Computed values

monoclinic HfO2 in P21/c, interstitial Rh, net spin 1 μB at charge +4 and 0 μB at charge +3 by DFT-HSE06 (remark: an unsure charge correction; such energies were too low in their lab check) => vertical photoluminescence energy for electron capture at charge +4 4.70 eV